Simulation summary

Within r²SCAN with HSE06 band edges, Al on Sn's site in Ba2Sn3O8 (C2/m) (site 2a at 0 0 0, in the growth that favours it most) is found to have a formation energy E_f of the defect with charge 0 for a Fermi level at the top of the valence band of 1.80 eV. Within r²SCAN, the Mössbauer hyperfine parameters of 193Ir in hexagonal Ir1 Ni1 (#187) is found to have an iridium quadrupole splitting Δ of 1.06 mm/s, an iridium electric field gradient (Vzz) of 6.91 ×10²¹ V/m² and an Ir quadrupolar asymmetry parameter ηQ of 0.00. Sr2Ag2ZrS5 (C2/m) was studied in r²SCAN + SOC (remark: The undoped crystal's own electrons and holes change the coefficient by 10 μV/K or more up to 10¹⁸ per cm³ at 600 K and up to 10¹⁹ at 900 K, and the second set's often at heavier doping and lower temperature too. Those values, of which some even have their sign reversed, hang on the gap, and on giving electrons and holes the same relaxation time. r2SCAN usually makes a gap too narrow. HSE06 gives these bands a gap of 1.16 eV), where its thermoelectric power of the undoped crystal at 600 K with density-of-states scattering equals -18 μV K⁻¹. A complex of an aluminum dopant on a silicon site and a carbon dopant on an oxygen site in alpha-quartz SiO₂ (#154) was studied in r²SCAN, where its complex binding energy (> 0 is attractive) for Al_Si⁻¹ + C_O⁻¹ → (Al_Si-C_O)⁻² equals -1.39 eV. Within r²SCAN, a complex of an oxygen-site vacancy and an oxygen-site vacancy in hexagonal GeO₂ (remark: v_O–v_O(+4) may not be converged) is found to have a metastable (+3/+4) thermodynamic transition level above the valence band edge of 1.85 eV. triclinic Hg1 O3 V1 (#2) was studied in r²SCAN + SOC, where its σ/τ at zero doping and T = 900 K equals 3e-05 ×10¹⁸ per Ω m s. Within r²SCAN, orthorhombic Ga5 Ir3 La2 (#72) is found to have a La quadrupolar asymmetry parameter ηQ of 0.03. triclinic C₁₆H₁₂ClN₃S (#2) was studied in r²SCAN+rVV10 shifted to the HSE06 gap, where its Vd equals 5.4. Within r²SCAN, monoclinic O5 Sr1 Ti2 (#5) is found to have a 1D u_rms(Sr) at 0 K of 0.045 Å, a 1D u_rms(Ti) at 0 K of 0.039 Å and a 1D u_rms(O) at 0 K of 0.059 Å. monoclinic Cl5 Cs6 (#12) was studied in HSE, where its calculated Eg equals 0.70 eV. triclinic F6 Hg1 I1 P1 (#1) was studied in r²SCAN+rVV10 shifted to the HSE06 gap, where its Vd equals 10. CeAgI4 (P2/m) was studied in r²SCAN+rVV10, where its ΔE_hull equals 45 meV atom⁻¹. orthorhombic Sr₂Si₂O₅(OH)₂·H₂O (#43) (at 300 K) was studied in r²SCAN, where its % of heat-carrying phonon scattering from 4ph processes equals 22. A tellurium-on-oxygen antisite defect in tetragonal Ba2 O1 Te1 (#129) (in the growth that favours it most) was studied in r²SCAN+rVV10 with HSE06 band edges (remark: further charges may be stable), where its formation energy (EF = Eg/2) equals 3.58 eV. Within r²SCAN, Ag2Au3Zn7 (P2/m) is found to have a silver electric field gradient (Vzz) of 2.71 ×10²¹ V/m². Within r²SCAN+rVV10, a film of BaMg₂Bi₂(0001) on Mg₂V₂O₇(001) is found to have an interface dipole Δ of -0.40 eV. monoclinic K2 O19 Si8 Zn2 (#5) was studied in r²SCAN, where its 1D u_rms(K) at 0 K equals 0.063 Å, its 1D u_rms(Zn) at 0 K equals 0.043 Å, its 1D u_rms(Si) at 0 K equals 0.043 Å and its 1D u_rms(O) at 0 K equals 0.063 Å. Within r²SCAN, monoclinic Cu1 S2 Sc1 (#10) is found to have a hole-polaron mass m_pol of 0.83 m0. Within r²SCAN + SOC, rhombohedral Co1 Rh2 Sc4 (#166) is found to have an orbital moment per Co atom (M ∥ a) of 0.048 μ_B, an orbital magnetic moment of cobalt with spins along [0.50 1 0.27] of 0.048 μ_B and an orbital magnetic moment of rhodium with spins along [0.50 1 0.27] of 0.004 μ_B. tetragonal Ni5 Pt1 (#123) was studied in r²SCAN + SOC, where its orbital moment per Pt atom (M ∥ c) equals 0.067 μ_B and its orbital moment per Pt atom (M ∥ a) equals 0.098 μ_B. rhombohedral Cd1 S1 (#160) was studied in r²SCAN+rVV10, where its square root of the c-axis mean-square displacement (MSD) of Cd at 298 K equals 0.144 Å, its 298 K rms displacement ⟨u_⊥c²⟩^(1/2) of cadmium atoms equals 0.136 Å, its square root of the c-axis mean-square displacement (MSD) of S at 298 K equals 0.128 Å and its 298 K rms displacement ⟨u_⊥c²⟩^(1/2) of sulfur atoms equals 0.123 Å. Sc on Mg's site in SrMgF4 (Cmc21) (in the growth that favours it most) was studied in r²SCAN with HSE06 band edges, where its formation energy E_f of the defect with charge 0 for a Fermi level at the top of the valence band equals 1.15 eV. Within r²SCAN, InAs covered by a-Sc₀.₈Ta₀.₂O₁.₇ (remark: a learned potential made the glass; this method failed its lab check) is found to have a density ρ of the insulating film of 4.777 g/cm^3 and an insulator ε∞ of 4.193. Within r²SCAN, the Mössbauer hyperfine parameters of 197Au in tetragonal Au1 In8 Y2 (#123) is found to have a gold quadrupole splitting Δ of 0.48 mm/s, a gold electric field gradient (Vzz) of 4.48 ×10²¹ V/m² and an Au quadrupolar asymmetry parameter ηQ of 0.00. orthorhombic As1 Co2 Sb1 (#59) was studied in r²SCAN + SOC, where its orbital moment μL of Co with magnetisation parallel to [104] equals 0.050 μ_B and its orbital magnetic moment of cobalt with spins along [1 0 −0.08] equals 0.043 μ_B. Within r²SCAN, tetragonal Au1 Hf1 In2 (#123) is found to have an abs(CQ) for Au of 238 MHz and a max. NQR freq. (Au) of 119 MHz. Within r²SCAN, tetragonal Be1 Cu2 Se4 Si1 (#121) is found to have a largest component of the Pockels tensor of 0.32 pm/V, a largest product of the cubed refractive index and the Pockels coefficient of 7.30 pm/V and a maximum n³r/ε with ε along the applied field of 0.73 pm/V. Within r²SCAN, the 193Ir Mössbauer spectrum of NiIrCuGa (Pmmm) is found to have an iridium quadrupole splitting Δ of -2.78 mm/s, an iridium electric field gradient (Vzz) of -17.4 ×10²¹ V/m² and an Ir quadrupolar asymmetry parameter ηQ of 0.46. Within r²SCAN, hexagonal Ir1 P2 Ti6 (#189) is found to have an iridium electric field gradient (Vzz) of 45.2 ×10²¹ V/m², an Ir quadrupolar asymmetry parameter ηQ of 0.01, an abs(CQ) for Ir of 893 MHz and a max. NQR freq. (Ir) of 446 MHz. Within r²SCAN, hexagonal Au3 Mn1 Zn5 (#193) is found to have an abs(CQ) for Au of 175 MHz and a max. NQR freq. (Au) of 96.7 MHz. Ga₄GeO₈(201̄) with a Bi₂Te₂Se(0001) overlayer was studied in r²SCAN+rVV10 with HSE06 band edges (remark: this method missed its lab check), where its CBM of Bi₂Te₂Se relative to Ga₄GeO₈ equals 0.14 eV. Within r²SCAN + SOC, CaMnNiGe2 (I-4m2) is found to have an orbital magnetic moment of manganese with spins along [1 0 −0.95] of 0.011 μ_B, an orbital magnetic moment of nickel with spins along [1 0 −0.95] of 0.013 μ_B, an orbital magnetic moment of germanium with spins along [1 0 −0.95] of 0.003 μ_B, an orbital magnetic moment of manganese with spins along [1 0 0.15] of 0.015 μ_B, an orbital magnetic moment of nickel with spins along [1 0 0.15] of -0.009 μ_B and an orbital magnetic moment of germanium with spins along [1 0 0.15] of 0.000 μ_B.